amorphous SiO2 with 4.1 OH per 100 Å² of surface, reaction O-H* + Mo(cht)(CO)3 → O-Mo(CO)3(cht·H)* (Mo(cht)(CO)3 = tricarbonyl(cycloheptatriene)molybdenum) at a full inhibitor layer of bis(dimethylamino)dimethylsilane (bound by SiMe2(NMe2)2 + H* → SiC4H12N* + C2H7N; 2.1 per nm²), less one molecule per cell,, 1.45 nm² cell, gas at 10 Pa by transition-state theory on optB88-vdW//r2SCAN+rVV10 (remark: not checked against measurements; a lower path may exist; one patch of a glass that a learned potential made; the reference layer relaxed to a lower form; the slab has a lower form; with estimated vibrations) → Arrhenius activation energy of the reaction from the adsorbed state (250 °C) 1.40 eV, log10 of the rate constant of the reaction from the adsorbed state in s⁻¹ (250 °C) -0.9, log10 of the reverse rate constant in s⁻¹ (250 °C) 4.9, log10 of the forward rate per site in s⁻¹, ignoring the reverse reaction (250 °C) -5.8
clean (110) surface of tungsten, reaction Mo(NMe2)4 → C8H23MoN4* + H* (by C-H scission; Mo(NMe2)4 = tetrakis(dimethylamido)molybdenum) at a full inhibitor layer of acetic acid (bound by AcOH → C2H3O2* + ½ H2; 7.4 per nm²), 1.48 nm² cell, gas at 10 Pa by transition-state theory on optB88-vdW//r2SCAN+rVV10 (remark: not checked against measurements; from a constrained structure, not a true saddle; the inhibitors move aside, over an unknown barrier; with estimated vibrations) → Arrhenius activation energy of the reaction from the adsorbed state (250 °C) 4.87 eV, log10 of the rate constant of the reaction from the adsorbed state in s⁻¹ (250 °C) -38.4, log10 of the reaction probability per collision (250 °C) -51.2
amorphous Al2O3 with 7.2 OH per 100 Å² of surface, reaction O-H* + MoOF4 → O-MoOF3* + HF at a full inhibitor layer of (dimethylamino)trimethylsilane (bound by SiMe3(NMe2) + H* → SiC3H9* + C2H7N; 2.7 per nm²), 1.11 nm² cell, gas at 10 Pa by transition-state theory on r2SCAN+rVV10 (remark: not checked against measurements; one patch of a glass that a learned potential made; the slab has a lower form; with estimated vibrations) → Arrhenius activation energy of the reaction from the adsorbed state (400 °C) 1.11 eV, log10 of the prefactor of the reaction from the adsorbed state in s⁻¹ (400 °C) 13.2, log10 of the rate constant of the reaction from the adsorbed state in s⁻¹ (400 °C) 5.0, log10 of the reverse rate constant in s⁻¹ (400 °C) 9.4, Arrhenius activation energy of desorption of the gaseous product (400 °C) 0.24 eV, log10 of the prefactor of desorption of the gaseous product in s⁻¹ (400 °C) 14.2
amorphous Si3N4 with 4.3 NH2 and 4.3 NH per 100 Å² of surface, reaction N-H* + HfCl4 → N-HfCl3* + HCl at a full inhibitor layer of dichlorodimethylsilane (bound by SiMe2Cl2 + H* → SiC2H6Cl* + HCl; 2.6 per nm²), 1.16 nm² cell, gas at 10 Pa by transition-state theory on rev-vdW-DF2//r2SCAN+rVV10 (remark: not checked against measurements; its edge-sharing tetrahedra may be unusually reactive; one patch of a glass that a learned potential made; the slab has a lower form; with estimated vibrations) → Arrhenius activation energy of the reaction from the adsorbed state (250 °C) 1.45 eV, log10 of the rate constant of the reaction from the adsorbed state in s⁻¹ (250 °C) -0.9, log10 of the reverse rate constant in s⁻¹ (250 °C) 3.9, log10 of the reaction probability per collision (250 °C) -15.2
clean (0001) surface of ruthenium, reaction RuCp2 → C10H9Ru* + H* (by C-H scission; RuCp2 = bis(cyclopentadienyl)ruthenium) at a full inhibitor layer of trimethoxy(propyl)silane (bound by Si(nPr)(OMe)3 → SiC6H15O3* + ½ H2; 1.9 per nm²), less one molecule per cell,, 1.57 nm² cell, gas at 10 Pa by transition-state theory on optB88-vdW//r2SCAN+rVV10 (remark: not checked against measurements; from a constrained structure, not a true saddle; the top may be a constrained point on the way into the layer; with estimated vibrations) → Arrhenius activation energy of the reaction from the adsorbed state (250 °C) 0.81 eV, log10 of the rate constant of the reaction from the adsorbed state in s⁻¹ (250 °C) 4.2, log10 of the reverse rate constant in s⁻¹ (250 °C) -0.9, log10 of the reaction probability per collision (250 °C) -2.0
amorphous HfO2 with 6.7 OH per nm², reaction O-H* + Ru(EtCp)2 → O-Ru(EtCp)* + EtCpH (Ru(EtCp)2 = bis(ethylcyclopentadienyl)ruthenium), 1.19 nm² cell, gas at 10 Pa by transition-state theory on r2SCAN+rVV10 (remark: this method missed its lab check on sticking probabilities; crowded by its periodic images; one patch of a glass that a learned potential made) → Arrhenius activation energy of the reaction from the adsorbed state (250 °C) 2.02 eV, log10 of the prefactor of the reaction from the adsorbed state in s⁻¹ (250 °C) 11.8, log10 of the rate constant of the reaction from the adsorbed state in s⁻¹ (250 °C) -7.6
clean (111) surface of copper, reaction [C2F3O2]* + HfCl4 → Cl* + [C2F3O2]HfCl3* at a full inhibitor layer of CF3COOH (bound by CF3COOH → C2O2F3* + ½ H2; 6.1 per nm²), 1.48 nm² cell, gas at 10 Pa by transition-state theory on rev-vdW-DF2//r2SCAN+rVV10 (remark: not checked against measurements; from a constrained structure, not a true saddle; the top may be a constrained point on the way into the layer; with estimated vibrations) → Arrhenius activation energy of the reaction from the adsorbed state (250 °C) 1.89 eV, log10 of the rate constant of the reaction from the adsorbed state in s⁻¹ (250 °C) -5.1, log10 of the reaction probability per collision (250 °C) -19.9
clean TiN (100) facet, reaction [C6H5N]H* + Mo(NtBu)2(NMe2)2 → [C6H5N]Mo(NtBu)2(NMe2)* + HNMe2 (Mo(NtBu)2(NMe2)2 = bis(tert-butylimido)bis(dimethylamido)molybdenum) at a full inhibitor layer of aniline (bound by aniline → C6H6N* + ½ H2; 4.5 per nm²), less one molecule per cell,, 1.78 nm² cell, gas at 10 Pa by transition-state theory on rev-vdW-DF2//r2SCAN+rVV10 (remark: not checked against measurements; an unconfirmed saddle; with estimated vibrations) → Arrhenius activation energy of the reaction from the adsorbed state (250 °C) 1.51 eV, log10 of the rate constant of the reaction from the adsorbed state in s⁻¹ (250 °C) -6.0, log10 of the reaction probability per collision (250 °C) -23.9